HSE06@PBE run on Ruddlesden-Popper barium orthostannate finished: theoretical smallest direct gap = 4.673 eV
GLLB-SC run on rhombohedral Mg2PBr (R3m), -1% (11-20) biaxial strain finished: theoretical smallest direct gap = 2.003 eV